Simulation summary

Within r2SCAN, ordered Hf0.5Zr0.5O2 (space group P2_1/c) is found to have a relative total energy (P-4m2 phase taken as zero) of 10.39 meV per atom.